Relaxed structures from a DFT study of interstitial N near the interface of amorphous HfO2 on amorphous In3GaZn2O8

They can include metastable forms and reference structures, such as a clean host or a free molecule. Learned potentials proposed many of the starting structures, and made any amorphous part.

A periodic cell (Ga20Hf80In60NO320Zn40, net moment 1 μB), relaxed in HSE06:
521
Lattice="11 11 0 -11 11 0 0 0 26.6804" pbc="T T T"
In 1.682 9.236 0.222
In -9.273 9.274 0.268
O 4.333 16.766 0.309
O -5.881 10.916 0.511
O 4.983 11.05 0.528
N 4.386 5.835 0.572
O -6.271 15.544 0.586
O -7.552 8.272 0.693
O 3.446 8.279 0.726
Ga 0.782 15.09 0.724
Ga 0.846 4.096 0.768
O -0.488 5.394 0.928
In -1.408 12.822 0.928
O -0.576 16.437 0.864
In -1.388 1.834 0.967
O 0.397 7.784 1.098
Zn -5.877 12.793 1.116
Zn 5.029 12.91 1.097
O 0.331 18.799 1.134
O -3.986 5.3 1.436
Zn -4.091 7.381 1.465
O -3.569 9.638 1.497
O 7.431 9.667 1.451
O -3.942 16.465 1.512
O -2.137 7.339 1.56
Zn 6.92 7.575 1.657
In -1.413 9.406 1.77
In -1.352 20.406 1.815
O 0.595 2.597 1.907
O 0.664 10.219 1.866
In -9.094 11.968 1.926
In 1.849 11.961 1.932
O 0.563 13.612 1.887
O 1.903 16.083 1.917
O 0.717 21.234 1.866
O 1.929 5.078 2.003
In -6.15 9.487 1.964
In 4.761 9.562 1.953
In 3.647 17.518 2.078
O -2.194 18.482 2.244
In -2.118 5.261 2.348
Zn -3.789 11.399 2.291
Zn 7.193 11.419 2.253
Ga 0.687 6.459 2.386
In 3.619 6.63 2.354
O -7.409 13.152 2.408
O 3.522 13.166 2.417
O -4.541 13.349 2.43
Zn -5.119 15.202 2.394
In -2.102 16.279 2.423
Ga 0.72 17.471 2.415
O -1.784 11.431 2.463
O 9.222 11.409 2.483
O 6.428 13.297 2.494
Zn 5.921 15.141 2.466
O -1.834 3.203 2.776
O -5.648 7.613 2.775
O -1.85 14.216 2.783
O 5.329 7.753 2.905
O -7.889 10.416 2.908
O 3.051 10.443 2.941
O 2.111 18.385 3.235
Zn 3.054 3.826 3.262
O 1.997 7.389 3.348
Zn 2.992 14.829 3.257
O 4.571 16.041 3.44
O -5.242 10.726 3.54
O 5.74 10.743 3.523
O 4.622 5.064 3.56
O -0.54 5.973 3.659
In 1.451 9.306 3.704
O -0.43 16.833 3.682
In 1.539 20.277 3.718
Zn 4.179 11.876 3.842
O -0.793 9.134 3.879
Zn -6.809 11.842 3.85
O -0.651 20.174 3.939
In 0.01 3.375 4.004
Zn 7.742 13.435 3.963
Zn -3.286 13.469 3.953
In -0.017 14.43 4.012
O -3.132 5.631 4.236
O 0.658 1.304 4.315
O 0.638 12.311 4.289
O -3.094 16.628 4.317
In -1.094 11.17 4.505
In 9.926 11.161 4.531
In -1.817 18.444 4.529
In -5.266 6.586 4.673
In -1.797 7.403 4.659
O 1.865 3.991 4.751
In 5.774 6.586 4.752
O 1.857 14.987 4.769
O -3.754 8.106 4.865
O -3.032 11.695 4.927
O 7.982 11.686 4.942
O 7.238 8.106 4.98
In -4.388 9.95 5.319
In 6.58 9.96 5.306
O -7.547 12.309 5.51
O 3.44 12.34 5.506
O -1.201 3.685 5.638
O 3.791 6.92 5.682
O 1.805 9.336 5.75
O -3.944 14.098 5.688
O 7.056 14.105 5.68
O -1.2 14.656 5.681
O 3.802 17.914 5.681
Ga -2.917 4.661 5.847
O -9.157 9.315 5.771
Ga -2.9 15.646 5.894
In 2.595 5.253 6.225
In 1.495 12.128 6.241
In 2.589 16.26 6.227
O -6.274 9.711 6.328
O 4.693 9.73 6.311
In -9.488 12.108 6.263
O -4.697 5.522 6.355
O -4.701 16.487 6.411
O -1.124 7.914 6.543
Ga -7.664 8.473 6.537
Ga 3.307 8.488 6.508
O -0.389 11.042 6.518
O 10.625 11.03 6.535
O -1.118 18.868 6.474
Ga -6.757 11.405 6.922
Ga 4.226 11.424 6.91
In -3.388 12.432 6.946
Zn -5.508 14.597 6.888
Zn 5.499 14.606 6.877
Zn 0.254 20.148 6.935
Zn 0.271 9.179 6.969
In 7.603 12.433 6.954
O -3.576 10.369 7.201
O 7.393 10.377 7.199
O -5.448 12.574 7.407
O 5.542 12.586 7.397
O 3.809 4.244 7.512
O -2.199 5.303 7.452
O 1.009 5.501 7.484
O 3.826 15.266 7.503
O -2.208 16.276 7.51
O 1.019 16.499 7.503
In -0.436 3.963 7.662
In -0.427 14.963 7.684
O 0.836 2.24 7.926
Ga -1.859 7.035 7.939
O -8.278 11.288 7.923
O 2.711 11.296 7.916
O 0.834 13.237 7.926
Ga -1.856 18.033 7.895
O -1.934 2.307 8.068
O -1.942 13.3 8.087
Zn -4.632 6.054 8.175
O 2.801 8.113 8.247
Zn -4.615 17.037 8.213
O 2.834 19.097 8.274
In -0.708 11.576 8.568
In 10.291 11.569 8.568
O -3.466 7.554 8.741
O 7.546 7.554 8.736
O -4.683 15.062 8.843
O 6.33 15.086 8.81
O 0.457 20.742 8.842
O 0.462 9.762 8.859
Zn 1.466 6.717 8.971
Zn 1.468 17.72 8.985
In 7.019 9.647 9.075
In -3.979 9.666 9.087
O -0.597 7.014 9.287
O -0.608 18.017 9.267
Zn -5.587 12.323 9.421
Zn 5.411 12.317 9.409
Zn -8.871 12.922 9.358
Zn 2.132 12.92 9.354
In -8.41 9.779 9.525
In 2.604 9.785 9.522
In 4.302 15.464 9.545
In 4.294 4.46 9.552
O -6.004 10.388 9.578
O 5.003 10.386 9.576
In -2.985 3.357 9.745
O -1.97 10.033 9.738
O 9.022 10.041 9.732
O -3.723 12.234 9.736
O 7.277 12.264 9.724
O -0.971 4.231 9.789
O -5.727 6.411 9.84
O 5.267 6.415 9.843
In -2.982 14.348 9.752
O -0.959 15.222 9.804
O -7.027 13.449 9.903
O 3.981 13.456 9.893
Ga -0.513 19.789 10.245
O 2.653 5.655 10.252
Ga -0.504 8.796 10.258
O 2.663 16.656 10.262
O -0.588 1.19 10.52
O -0.578 12.19 10.523
O 1.314 8.033 10.713
O -8.697 11.436 10.748
O 2.314 11.44 10.745
O 1.301 19.025 10.71
Ga -1.202 5.899 10.777
Ga -1.198 16.902 10.764
In -3.994 7.051 10.991
In 7.007 7.054 10.988
In 3.772 7.181 11.128
O -4.377 9.061 11.149
In 3.789 18.179 11.129
O 1.642 2.954 11.2
O -2.993 5.264 11.168
O 6.639 9.07 11.155
In -2.479 11.573 11.247
In 8.502 11.578 11.242
O 1.65 13.958 11.194
O -2.987 16.268 11.16
O -1.839 7.657 11.328
O -1.836 18.659 11.324
O 3.562 9.142 11.547
Ga -5.857 10.118 11.533
Ga 5.154 10.125 11.535
In -0.398 3.024 11.571
O -7.452 9.135 11.554
In -0.389 14.024 11.577
O -2.488 2.701 11.766
Zn -10.261 11.378 11.842
Zn 0.754 11.379 11.847
O -2.487 13.699 11.769
In -7.451 12.908 11.933
In 3.562 12.912 11.925
O 4.033 4.06 12.119
In 2.024 4.782 12.108
O -0.203 9.685 12.093
O 4.042 15.061 12.12
In 2.035 15.779 12.111
O -0.201 20.683 12.089
O -0.13 5.228 12.17
O -5.59 11.867 12.228
O 5.421 11.873 12.227
O -0.12 16.24 12.166
O 5.402 6.753 12.545
O -5.593 6.747 12.562
In 1.323 8.321 12.787
In 1.324 19.324 12.783
Zn -2.947 4.208 12.902
Zn -2.947 15.215 12.893
O -2.956 10.682 13.011
O 8.062 10.704 13.026
In -1.881 8.79 13.084
In -1.88 19.799 13.078
O -0.168 1.518 13.161
O 2.595 6.591 13.177
O -0.167 12.522 13.158
O 2.598 17.599 13.191
Ga 4.964 5.103 13.266
Ga 4.992 16.084 13.269
O -8.37 12.004 13.594
O 2.623 12.014 13.573
O -5.805 9.84 13.674
O 5.203 9.853 13.678
O -4.602 15.119 13.788
O 6.399 15.072 13.799
O -0.302 7.492 13.862
O -0.3 18.499 13.865
O 1.237 3.945 13.965
Zn -5.131 8.042 14.024
Zn 5.87 8.048 13.979
O 1.238 14.942 13.962
O -3.27 7.742 14.104
O 7.732 7.753 14.101
Hf -4.639 11.394 14.194
Hf 6.371 11.399 14.219
Zn 3.375 10.371 14.339
O -1.801 4.603 14.415
Hf -0.028 5.587 14.38
Zn -7.617 10.358 14.359
O -1.798 15.607 14.408
Hf -0.022 16.587 14.361
Hf 1.191 2.046 14.681
O 2.237 8.767 14.661
Zn -1.202 11.742 14.686
Zn 9.788 11.751 14.698
Hf 1.199 13.036 14.689
O 2.221 19.77 14.685
O 4.326 5.306 15.009
O 4.338 16.296 15.009
O -5.77 12.933 15.073
O 5.218 12.91 15.101
Hf 3.16 17.98 15.327
Hf 3.138 7.001 15.354
O -10.491 10.978 15.409
O 0.502 10.969 15.386
O -2.914 11.434 15.365
O 8.093 11.414 15.407
Zn -2.712 6.726 15.579
Zn -2.708 17.729 15.57
O -0.558 2.449 15.669
O -6.119 7.999 15.714
O 4.905 7.97 15.68
O -0.56 13.444 15.667
Hf -5.157 14.908 15.749
O 1.485 5.93 15.835
Hf 5.84 14.87 15.772
O 1.489 16.943 15.823
O 5.871 10.75 16.191
O -5.139 10.759 16.183
O -8.525 13.377 16.229
O 2.461 13.39 16.243
O -0.997 5.951 16.263
O -7.846 10.687 16.343
O 3.119 10.723 16.295
O -0.993 16.948 16.251
Hf -1.754 3.877 16.435
O -4.011 5.416 16.379
O -3.498 13.807 16.358
O 7.498 13.779 16.386
Hf -1.743 14.873 16.425
O -4.024 16.444 16.39
Hf -9.637 9.73 16.649
Hf 1.359 9.756 16.68
Hf -6.649 12.235 16.806
Hf 4.359 12.196 16.857
O -3.379 7.935 17.074
O 7.663 7.926 17.081
Hf 5.832 8.92 17.209
O 2.519 7.84 17.293
O -0.189 8.284 17.34
Hf -5.181 8.968 17.283
Hf -3.192 11.912 17.282
Hf 7.809 11.897 17.335
O -6.316 14.413 17.331
O 4.693 14.372 17.349
O 2.519 18.815 17.303
O -0.187 19.274 17.375
O 0.125 4.108 17.602
O 0.14 15.113 17.597
Hf 0.61 17.379 17.639
Hf 0.644 6.411 17.662
O -1.508 10.682 17.657
O 9.518 10.666 17.678
Hf 1.991 3.296 17.918
Hf 2.009 14.292 17.931
O -2.371 4.63 18.23
O -2.351 15.652 18.22
O -1.762 2.043 18.293
Hf -3.925 6.01 18.347
Hf -1.939 8.8 18.316
O -5.043 12.288 18.268
O 5.959 12.254 18.331
O -1.779 13.062 18.281
O -5.71 7.33 18.403
O 5.325 7.374 18.436
Hf -3.904 17.018 18.359
Hf -1.935 19.804 18.365
O 4.509 9.889 18.523
O 7.247 10.017 18.529
O -3.753 10.054 18.514
O -9.633 10.597 18.491
O 1.283 10.685 18.473
O 2.174 5.165 18.708
O -7.62 12.869 18.659
O 3.361 12.874 18.681
O 2.181 16.19 18.695
O -6.416 9.795 18.751
O 0.887 2.089 19.074
O 0.868 13.117 19.13
Hf -0.469 0.529 19.249
Hf -7.498 8.054 19.201
Hf 3.584 8.154 19.348
Hf -0.565 11.54 19.286
Hf -0.956 3.657 19.442
Hf -5.778 13.984 19.38
Hf -0.94 14.672 19.441
O -4.928 15.75 19.377
O 5.996 15.794 19.35
O -0.323 5.866 19.509
O -2.661 7.184 19.485
Hf 5.253 13.979 19.452
O -0.323 16.859 19.519
O -2.637 18.172 19.508
O 1.492 7.703 19.744
O 1.456 18.715 19.746
O -0.88 9.408 19.915
Hf 5.903 10.691 20.042
Hf -8.391 11.554 20.046
O -0.953 20.475 20.019
Hf 2.489 11.643 20.073
Hf -4.758 10.981 20.161
O -4.211 13.232 20.477
O 6.828 13.424 20.531
Hf 1.522 5.779 20.636
O 3.629 6.569 20.601
Hf 1.53 16.767 20.625
O 3.65 17.602 20.612
O -1.113 1.879 20.734
O 2.704 9.689 20.739
O -6.456 12.042 20.732
O 4.516 12.022 20.719
O -1.16 12.995 20.741
O -2.265 4.478 20.755
O -8.046 9.588 20.768
O -2.284 15.475 20.763
O 5.077 9.035 20.915
O 0.515 3.971 21.007
O -3.012 10.85 21.046
O -10.238 11.108 20.986
O 0.623 11.171 21.012
O -6.715 14.71 21.048
O 0.523 14.997 21.02
Hf -1.715 6.354 21.147
O 4.288 14.684 21.136
Hf 0.667 9.049 21.226
Hf -1.695 17.328 21.162
Hf 0.772 20.044 21.224
O 7.339 10.634 21.388
O -8.691 12.921 21.591
O -5.175 9.631 21.697
O 2.31 12.908 21.689
O 0.102 6.965 21.885
Hf -3.547 14.396 21.941
O 0.125 17.975 21.886
Hf 7.469 14.491 22.014
Hf 0.374 2.137 22.061
Hf 4.424 5.522 22.135
O -2.976 7.627 22.093
Hf 0.353 13.127 22.065
O -2.981 18.604 22.078
Hf 4.4 16.506 22.194
O -4.594 5.215 22.379
O -4.571 16.155 22.37
O 2.3 5.657 22.523
Hf -6.9 13.179 22.541
O 2.281 16.635 22.506
Hf 3.906 9.13 22.591
Hf -3.042 9.595 22.572
Hf 4.148 13.149 22.65
Hf -6.962 9.244 22.694
Hf 8.22 9.513 22.662
O 1.971 8.54 22.837
O -0.922 9.393 22.75
O 2.012 19.587 22.849
O -0.762 20.379 22.804
O -2.145 5.365 23.066
O 4.19 11.024 23.109
O -2.135 16.42 23.113
O -6.229 7.369 23.246
O -6.999 11.186 23.195
O -4.872 13.295 23.158
O -2.17 2.623 23.316
O 4.857 7.33 23.252
O 6.165 13.347 23.271
O -2.259 13.662 23.345
O -6.91 15.07 23.505
O 4.032 15.062 23.617
O 0.582 0.68 23.716
O 0.562 11.657 23.698
O 0.366 3.253 23.794
Hf -3.725 6.593 23.802
O 0.347 14.215 23.798
Hf -3.771 17.582 23.762
Hf 1.399 17.883 23.778
Hf 1.378 6.843 23.862
O -2.487 10.946 24.188
O -3.757 8.589 24.311
O 7.272 8.624 24.252
O 8.613 10.885 24.264
O 3.175 12.812 24.535
O -7.909 13.043 24.501
Hf -1.34 15.172 24.539
Hf -1.341 4.24 24.574
Hf -0.617 10.241 24.603
Hf 7.507 12.695 24.696
Hf -0.49 21.249 24.685
O 3.788 9.18 24.831
O -4.876 11.052 24.825
Hf -3.658 12.731 24.756
O -0.047 16.909 24.839
O -0.055 5.893 24.918
O -7.118 9.292 24.851
O -5.239 5.823 24.99
O 6.124 11.162 24.954
O 2.819 17.326 25.037
O 2.817 6.307 25.101
O -5.23 16.757 25.054
O 0.536 8.503 25.209
O 0.611 19.501 25.248
Hf 1.079 1.942 25.26
Hf 4.109 11.111 25.253
Hf -6.835 11.326 25.282
Hf 1.126 12.863 25.254
Hf -7.088 14.856 25.428
O -2.999 3.491 25.526
O -2.556 6.176 25.473
O -2.573 17.319 25.512
Hf 4.492 7.347 25.572
Hf -6.493 7.423 25.567
O -3.043 14.549 25.554
Hf 3.812 15.351 25.584
O -5.809 13.337 25.898
Hf 7.292 9.844 26.067
Hf -3.769 9.852 26.076
O -0.227 11.574 26.148
O -0.18 0.562 26.191
O -0.434 3.134 26.216
O -1.745 9.142 26.194
O -0.453 14.137 26.198
O 2.105 14.527 26.229
O -1.701 20.081 26.24
O 2.14 3.512 26.278
Zn -4.288 4.692 26.312
Hf -0.977 7.122 26.345
Zn -3.953 16.034 26.349
Hf -0.853 18.097 26.253
O 5.226 14.183 26.368
O 2.332 11.291 26.474
O -8.606 11.365 26.486
O -4.967 8.248 26.621
O 6.054 8.257 26.595
O -3.121 11.941 26.635
O 7.94 11.942 26.642
